TiSnTaSe6 (space group P3m1, No. 156); vdW-DF3-opt1; mean density of states in a window of roughly ±0.4 eV centred on E_F 0.355 states/eV per atom
La3Cu(100) surface (space group Imm2, No. 44), 3.6 Å thin film; HSE06 (remark: doubtful: it includes the strain energy of another functional's geometry); surface energy per unit area 0.89 J m-2
SrCo2Ga3 (space group Cmcm); r2SCAN; cell length a 10.11 angstrom; lattice parameter b 7.613 angstrom; c-axis length 5.231 angstrom
Ag2Cu (space group P3m1, No. 156); r²SCAN+SOC; mean density of states in a window of roughly ±0.4 eV centred on E_F 0.263 states/eV per atom
Ta3Mo (space group I4/mmm), (100) surface, 6.9 Å film; r²SCAN+SOC (remark: doubtful); mean density of states in a window of roughly ±0.2 eV centred on E_F 1.169 states/eV per atom
Fe2Rh6B (space group Fm-3m, No. 225); PBEsol; mean density of states in a window of roughly ±0.2 eV centred on E_F 0.700 states/eV per atom; spin polarization around the Fermi energy 1.81 %; Hill-averaged shear modulus G_H 109.5 GPa; VRH Young's modulus 286.3 GPa; elastic constant C11 380.6 GPa; elastic constant C12 180.5 GPa
VTe4 (space group P4/nbm), sheet, 1 layer; rVV10; WF 5.01 eV
Cs3MnI5 (space group I4/mcm, No. 140); optPBE-vdW; highest spin moment of any atom 4.260 μB
Ca4AuSnN2(110) surface (space group Amm2, No. 38), 7.1 Å thin film; LDA; WF 2.93 eV
LaTaO4 (lanthanum tantalate) (space group I41/a, No. 88); HSE06 (remark: doubtful: it includes the strain energy of another functional's geometry); formation enthalpy -3.39 eV/atom
LaFeCN (space group P4/nmm, No. 129), Co-for-Fe substitution, sublattice concentration 1/8; r²SCAN-L; mean density of states in a window of roughly ±0.4 eV centred on E_F 0.369 states/eV per atom
La2Ru2GeSi (space group P4mm), neutral Ru vacancy, 24-atom cell; PBEsol; mean density of states in a window of roughly ±0.4 eV centred on E_F 0.737 states/eV per atom
CrCo4(001) surface (space group I4/m, No. 87), 5.2 Å thin film; PBEsol (remark: doubtful); surface energy per unit area 3.20 J m-2
NbCoSi (space group Pnma, No. 62); r2SCAN; formation enthalpy -0.70 eV/atom
Hf3Cu4Si2 (space group P-62m), neutral Cu vacancy (9-fold site), 27-atom cell; r²SCAN+SOC; mean density of states in a window of roughly ±0.4 eV centred on E_F 0.348 states/eV per atom
Sc3CoIn2 (space group P4/mmm, No. 123); MACE-MPA-0 (machine-learned potential); formation enthalpy -0.42 eV/atom
PtPd6Au2 (space group C2/m, No. 12), neutral missing Pd atom (next to 1 Au, 8 Pd and 3 Pt), 36-atom supercell; mBEEF; mean density of states in a window of roughly ±0.4 eV centred on E_F 1.308 states/eV per atom
Mg2Ac4Ni2O11N (space group Pm), far pair; BEEF-vdW; calculated energy separation between the highest filled and lowest empty states 0.000 eV
NbNi3(0001) surface (space group P63/mmc, No. 194), 4.3 Å thin film; HSE06; mean density of states in a window of roughly ±0.2 eV centred on E_F 0.380 states/eV per atom
Mn2Rh3Ge, (010) film, film thickness ~13 Å, plane indexed on the ordered lattice, Re replacing the outermost Mn atoms; HSEsol (remark: doubtful: the result may owe much to the strain of another method's geometry); WF 5.10 eV
IrRh5Sn8 (space group P-1, No. 2); PBEsol; volume per atom 19.6 Å³ per atom
La3TiBi5 (space group P63/mcm), Sc substituting for La, 1 in 12; LDA (remark: doubtful); mean density of states in a window of roughly ±0.4 eV centred on E_F 0.440 states/eV per atom
Ba2In2Bi2P (space group C2/m), Sn substituting for Bi, 1 in 8; r2SCAN (remark: doubtful); substitutional energy 0.25 eV
BaTiNiP2 (space group I-4m2), Al substituting for Ni, 1 in 5; PBEsol+U; calculated energy separation between the highest filled and lowest empty states 0.000 eV
phenacite-type zinc germanate, neutral missing O atom (site 3 of 4), 42-atom cell, chemical potentials of the pure elements; PBEsol; E_f 3.72 eV
YVO3(001) surface (space group Pnma, No. 62), 10.4 Å thin film; PBEsol; net magnetic moment μ 0.40 μB/atom
In4SbP3 (space group P-43m); MACE-MPA-0 (machine-learned potential); Hill-averaged shear modulus G_H 23.23 GPa; VRH Young's modulus 61.57 GPa; highest zone-center phonon frequency of the computed cell 291.4 cm-1; mixing energy relative to InP and InSb in the F-43m structure 36.19 meV atom⁻¹; Hill-averaged Poisson ratio 0.325; estimated Vickers hardness (empirical correlation) 3.508 GPa
Zr6PdBi2 (space group P31m), Pb substituting for Bi, 1 in 6; PBEsol; mean density of states in a window of roughly ±0.4 eV centred on E_F 0.809 states/eV per atom
MgI2 (space group P3m1), sheet, 4 layers; optB86b-vdW; conduction-band effective mass 0.40 m_e
Sr2La2MgIn3 (space group R3m, No. 160); vdW-DF-C09 (remark: doubtful: it includes the strain energy of another functional's geometry); formation enthalpy -0.41 eV/atom
Si2CGe (space group Cm), (010) surface, 6.6 Å film; r2SCAN; mean nearest-neighbour (NN) spacing 1.891 angstrom; geometric slab thickness excluding atomic radii 5.635 angstrom; minimum atomic pair distance r_min 1.777 angstrom
ThTlAuSeS2 (space group Cmcm); TM (remark: doubtful: it includes the strain energy of another functional's geometry); formation enthalpy -1.10 eV/atom